Simulation summary

| Crystal | Space group | Theory | Largest long-lived d-shell local moment in the paramagnetic state [μB] | Maximum equal-time d-shell moment [μB] | Mass enhancement m*/m |
|---|---|---|---|---|---|
| TiTaCo3Cu | R3m, no. 160 | PBEsol+DMFT | 0.242 | 1.629 | 1.378 |